{"formula": "gaseous MoCl4(OMe)", "case": "name: tetrachloro(methoxo)molybdenum", "xc": "binary-encounter-Bethe (BEB) theory on G0W0 levels//ωB97X-D3(BJ)", "remark": "not checked against measurements", "electron-impact ionization rate coefficient (Maxwellian electrons, kT = 2 eV) [m³/s]": 5.2e-16, "electron-impact ionization rate coefficient (Maxwellian electrons, kT = 3 eV) [m³/s]": 4.7e-15, "electron-impact ionization rate coefficient (Maxwellian electrons, kT = 5 eV) [m³/s]": 3.2e-14, "electron-impact ionization rate coefficient (Maxwellian electrons, kT = 10 eV) [m³/s]": 1.7e-13}
{"formula": "gaseous TeMe(NCO)", "case": "name: (isocyanato)(methyl)tellurium", "xc": "binary-encounter-Bethe (BEB) theory on G0W0 levels//ωB97X-D3(BJ)", "remark": "not checked against measurements", "electron-impact ionization rate coefficient (Maxwellian electrons, kT = 2 eV) [m³/s]": 6.2e-16, "electron-impact ionization rate coefficient (Maxwellian electrons, kT = 3 eV) [m³/s]": 3.9e-15, "electron-impact ionization rate coefficient (Maxwellian electrons, kT = 5 eV) [m³/s]": 2.1e-14, "electron-impact ionization rate coefficient (Maxwellian electrons, kT = 10 eV) [m³/s]": 9.7e-14}
{"formula": "gaseous MoCl5(NiPr2)", "case": "name: pentachloro(diisopropylamido)molybdenum", "xc": "binary-encounter-Bethe (BEB) theory on Hartree-Fock orbitals with an ωB97M-V threshold", "remark": "not checked against measurements; its ionization threshold is unsure; spin-contaminated", "electron-impact ionization rate coefficient (Maxwellian electrons, kT = 2 eV) [m³/s]": 5e-16, "electron-impact ionization rate coefficient (Maxwellian electrons, kT = 3 eV) [m³/s]": 5e-15, "electron-impact ionization rate coefficient (Maxwellian electrons, kT = 5 eV) [m³/s]": 3.8e-14, "electron-impact ionization rate coefficient (Maxwellian electrons, kT = 10 eV) [m³/s]": 2.2e-13}
{"formula": "gaseous SiCl3(OCH2CF3)", "case": "name: trichloro(2,2,2-trifluoroethoxy)silane", "xc": "binary-encounter-Bethe (BEB) theory on G0W0 levels//ωB97X-D3(BJ)", "remark": "not checked against measurements", "electron-impact ionization rate coefficient (Maxwellian electrons, kT = 2 eV) [m³/s]": 1.7e-16, "electron-impact ionization rate coefficient (Maxwellian electrons, kT = 3 eV) [m³/s]": 2e-15, "electron-impact ionization rate coefficient (Maxwellian electrons, kT = 5 eV) [m³/s]": 1.8e-14, "electron-impact ionization rate coefficient (Maxwellian electrons, kT = 10 eV) [m³/s]": 1.1e-13}
{"formula": "gaseous Mn(EtCp)2", "case": "name: bis(ethylcyclopentadienyl)manganese", "xc": "binary-encounter-Bethe (BEB) theory on Hartree-Fock orbitals with an ωB97M-V threshold", "remark": "not checked against measurements; its ionization threshold is unsure; a ground state's spin is unsure", "electron-impact ionization rate coefficient (Maxwellian electrons, kT = 2 eV) [m³/s]": 1.6e-15, "electron-impact ionization rate coefficient (Maxwellian electrons, kT = 3 eV) [m³/s]": 9.4e-15}
{"formula": "gaseous Sn(nBu)Cl2", "case": "name: butyldichlorotin", "xc": "binary-encounter-Bethe (BEB) theory on G0W0 levels//ωB97X-D3(BJ)", "remark": "not checked against measurements", "electron-impact ionization rate coefficient (Maxwellian electrons, kT = 2 eV) [m³/s]": 5.8e-16, "electron-impact ionization rate coefficient (Maxwellian electrons, kT = 3 eV) [m³/s]": 4.9e-15, "electron-impact ionization rate coefficient (Maxwellian electrons, kT = 5 eV) [m³/s]": 3.2e-14, "electron-impact ionization rate coefficient (Maxwellian electrons, kT = 10 eV) [m³/s]": 1.7e-13}
{"formula": "gaseous Ru(CO)4(SMe2)", "case": "name: tetracarbonyl(dimethyl sulfide)ruthenium", "xc": "binary-encounter-Bethe (BEB) theory on G0W0 levels//ωB97X-D3(BJ)", "remark": "not checked against measurements", "electron-impact ionization rate coefficient (Maxwellian electrons, kT = 2 eV) [m³/s]": 1.2e-15, "electron-impact ionization rate coefficient (Maxwellian electrons, kT = 3 eV) [m³/s]": 7e-15, "electron-impact ionization rate coefficient (Maxwellian electrons, kT = 5 eV) [m³/s]": 3.9e-14, "electron-impact ionization rate coefficient (Maxwellian electrons, kT = 10 eV) [m³/s]": 1.9e-13}
{"formula": "gaseous ReO2H", "case": "name: hydridodioxorhenium", "xc": "binary-encounter-Bethe (BEB) theory on G0W0 levels//ωB97X-D3(BJ)", "remark": "not checked against measurements; a ground state's spin is unsure", "electron-impact ionization rate coefficient (Maxwellian electrons, kT = 2 eV) [m³/s]": 1.3e-16, "electron-impact ionization rate coefficient (Maxwellian electrons, kT = 3 eV) [m³/s]": 1.2e-15, "electron-impact ionization rate coefficient (Maxwellian electrons, kT = 5 eV) [m³/s]": 9.3e-15, "electron-impact ionization rate coefficient (Maxwellian electrons, kT = 10 eV) [m³/s]": 5.2e-14}